Simulation summary

[PBEsol ΔSCF on r2SCAN+rVV10 geometries] hydroxylated monoclinic HfO2(-111), with 2.3 terminal OH and 2.3 bridging OH per nm², C atom (in C8H10O2Ru; bonded to O and Ru; one of 2 alike) of the adsorbed product of the step Ru(dmbd)(CO)3 → Ru(dmbd)(CO)2* + CO (dmbd = 2,3-dimethylbutadiene), coverage 0.76 per nm² (remark: not checked against measurements; the product may have lower forms): core-level C 1s binding-energy shift (relative to C bonded to O and Ru in gaseous Ru(dmbd)(CO)3) = -1.19 eV